Within PBEsol, LaFe₆Pd₂TlSb₂₄ (P2, monoclinic) is found to have a ρ_calc of 8.30 g cm⁻³ and a formation energy with respect to competing phases of -10 meV/atom.
Within r2SCAN, Rb2Si4O9 (P63/m) is found to have a ρ_calc of 3.77 g cm⁻³, a formation energy with respect to competing phases of 6 meV/atom and an atomisation energy per atom of 5.90 eV atom⁻¹. Experimentally, Rb2Si4O9 (amorphous) has a density of 2.862 g/cm³.
Zn₃SiAs₂Se₂ (P-4m2, tetragonal) was studied in r2SCAN, where its ρ_calc equals 5.00 g cm⁻³, its formation energy with respect to competing phases equals 29 meV/atom and its atomisation energy per atom equals 3.02 eV atom⁻¹.
NaSrTaWO₆ (P4mm, tetragonal) was studied in r2SCAN, where its ρ_calc equals 7.63 g cm⁻³, its formation energy with respect to competing phases equals 83 meV/atom, its atomisation energy per atom equals 6.33 eV atom⁻¹ and its density of states at the Fermi level equals 0.21 per eV per atom.
KB₃Se₅ (P2₁2₁2, orthorhombic) was studied in r2SCAN, where its ρ_calc equals 3.46 g cm⁻³, its formation energy with respect to competing phases equals 36 meV/atom and its atomisation energy per atom equals 4.00 eV atom⁻¹.
BAsO₃ (P2₁3, cubic) was studied in r2SCAN, where its ρ_calc equals 1.98 g cm⁻³, its formation energy with respect to competing phases equals 14 meV/atom and its atomisation energy per atom equals 5.41 eV atom⁻¹.
Within r²SCAN+D4, AlSiSe (R-3m, rhombohedral) is found to have a ρ_calc of 3.16 g cm⁻³ and a formation energy with respect to competing phases of -21 meV/atom.
GeO₂ (I4₁/amd, tetragonal) was studied in r2SCAN, where its ρ_calc equals 5.60 g cm⁻³, its formation energy with respect to competing phases equals 83 meV/atom and its atomisation energy per atom equals 4.92 eV atom⁻¹. In experiments on GeO2 (phase not stated), the cohesive energy is 5.01 eV per atom (heats of formation). In experiments on GeO2 (rutile structure, P42/mnm), the density is 6.279 g/cm³ (298 K).
Zn₆Ga₂Sb₄Te₅ (P2₁, monoclinic) was studied in r²SCAN+rVV10, where its ρ_calc equals 5.57 g cm⁻³, its formation energy with respect to competing phases equals 44 meV/atom and its atomisation energy per atom equals 2.67 eV atom⁻¹.
Within r2SCAN, Hg₃V₂O₆ (P-1, triclinic) is found to have a ρ_calc of 7.67 g cm⁻³ and an atomisation energy per atom of 4.24 eV atom⁻¹.
La₂Nb₃O₉ (Imma, orthorhombic) was studied in PBEsol, where its ρ_calc equals 6.13 g cm⁻³ and its density of states at the Fermi level equals 0.31 per eV per atom.
Within r2SCAN, Hf4N5 (I4/m) is found to have a ρ_calc of 11.53 g cm⁻³, a formation energy with respect to competing phases of 32 meV/atom, an atomisation energy per atom of 7.34 eV atom⁻¹ and a density of states at the Fermi level of 0.16 per eV per atom.
AgIn₅Se₈ (P-42m, tetragonal) was studied in r²SCAN+rVV10, where its ρ_calc equals 5.50 g cm⁻³, its formation energy with respect to competing phases equals 5 meV/atom and its atomisation energy per atom equals 3.33 eV atom⁻¹.
SbPO₄ (I4₁/amd, tetragonal) was studied in r2SCAN, where its ρ_calc equals 4.79 g cm⁻³, its formation energy with respect to competing phases equals 135 meV/atom and its atomisation energy per atom equals 4.77 eV atom⁻¹. In the lab, SbPO4 (P21/m) shows a density of 4.45 g/cm³ (X-ray density).
Within r²SCAN+rVV10, Ba₄Pt₃Ge₁₂Si₄P₄ (P-43n, cubic) is found to have a ρ_calc of 6.32 g cm⁻³, a formation energy with respect to competing phases of 130 meV/atom and an atomisation energy per atom of 4.50 eV atom⁻¹.
Within r²SCAN+rVV10, TlMg2SbO6 (R3) is found to have a ρ_calc of 6.86 g cm⁻³, a formation energy with respect to competing phases of 8 meV/atom and an atomisation energy per atom of 4.62 eV atom⁻¹.
Ta₃WO (P4/mmm, tetragonal) was studied in r2SCAN, where its ρ_calc equals 16.51 g cm⁻³, its formation energy with respect to competing phases equals 269 meV/atom, its atomisation energy per atom equals 7.59 eV atom⁻¹ and its density of states at the Fermi level equals 0.51 per eV per atom.
Within r2SCAN, Be₂SiC₂ (P-4m2, tetragonal) is found to have a ρ_calc of 2.87 g cm⁻³ and an atomisation energy per atom of 5.55 eV atom⁻¹.
Hf₂CN (P4/mmm, tetragonal) was studied in r2SCAN, where its ρ_calc equals 13.23 g cm⁻³, its formation energy with respect to competing phases equals 11 meV/atom, its atomisation energy per atom equals 7.89 eV atom⁻¹ and its density of states at the Fermi level equals 0.21 per eV per atom.
Within r2SCAN, ZnAl₃GeN₅ (Cm, monoclinic) is found to have a ρ_calc of 4.44 g cm⁻³ and an atomisation energy per atom of 5.07 eV atom⁻¹.
Ba(IO₃)₂ (Pbcn, orthorhombic) was studied in r²SCAN+rVV10, where its ρ_calc equals 5.50 g cm⁻³, its formation energy with respect to competing phases equals 12 meV/atom and its atomisation energy per atom equals 3.65 eV atom⁻¹. As measured, Ba(IO3)2 (C2/c) has a density of 5.23 g/cm³ (293 K).
Within r2SCAN, Ba₂PbInTi₂Nb₂O₁₂ (P-4m2, tetragonal) is found to have a ρ_calc of 6.83 g cm⁻³, a formation energy with respect to competing phases of 103 meV/atom, an atomisation energy per atom of 6.08 eV atom⁻¹ and a density of states at the Fermi level of 0.20 per eV per atom.
Li₃TaMo₂Os₂Ir₄ (Immm, orthorhombic) was studied in r²SCAN+rVV10, where its ρ_calc equals 15.46 g cm⁻³, its formation energy with respect to competing phases equals 97 meV/atom, its atomisation energy per atom equals 6.31 eV atom⁻¹ and its density of states at the Fermi level equals 0.11 per eV per atom.
Within r²SCAN+D4, cinnabar-type HgO is found to have a ρ_calc of 10.97 g cm⁻³ and a formation energy with respect to competing phases of -405 meV/atom. In experiments on HgO (P3221), the density is 11.14 g/cm³ (trigonal).
Mo₄Al₃Ge₅ (Pm, monoclinic) was studied in r2SCAN, where its ρ_calc equals 7.26 g cm⁻³, its formation energy with respect to competing phases equals 144 meV/atom, its atomisation energy per atom equals 4.48 eV atom⁻¹ and its density of states at the Fermi level equals 0.69 per eV per atom.
Na₄WO₅ (P-1, triclinic) was studied in r²SCAN+U, where its ρ_calc equals 4.97 g cm⁻³ and its formation energy with respect to competing phases equals -136 meV/atom.
MgZnO₂ (P-6m2, hexagonal) was studied in r2SCAN, where its ρ_calc equals 4.53 g cm⁻³ and its atomisation energy per atom equals 4.46 eV atom⁻¹.
Within r2SCAN, BaTi₂O₅ (Cmcm, orthorhombic) is found to have a ρ_calc of 5.06 g cm⁻³, a formation energy with respect to competing phases of 137 meV/atom and an atomisation energy per atom of 6.46 eV atom⁻¹. Experimentally, BaTi2O5 (monoclinic, C2) has a density of 5.2 g/cm³ (single crystal).
Within r2SCAN, MgSn₂S₄ (Fd-3m, cubic) is found to have a ρ_calc of 3.91 g cm⁻³, a formation energy with respect to competing phases of 151 meV/atom, an atomisation energy per atom of 3.54 eV atom⁻¹ and a density of states at the Fermi level of 0.64 per eV per atom.
Ga₂SbSe₂ (R-3m, rhombohedral) was studied in r²SCAN+rVV10, where its ρ_calc equals 5.14 g cm⁻³, its formation energy with respect to competing phases equals 44 meV/atom and its atomisation energy per atom equals 3.35 eV atom⁻¹.
M-YTaO₄ (C2/c, monoclinic) was studied in r2SCAN, where its ρ_calc equals 7.54 g cm⁻³, its formation energy with respect to competing phases equals -62 meV/atom and its atomisation energy per atom equals 7.47 eV atom⁻¹. Measurements on YTaO4 (phase not stated) find a density of 7.5 g/cm³ (Nb-activated phosphor).
BaYbFe6Pt2Sb24 (R-3) was studied in r2SCAN, where its ρ_calc equals 8.39 g cm⁻³ and its atomisation energy per atom equals 3.29 eV atom⁻¹.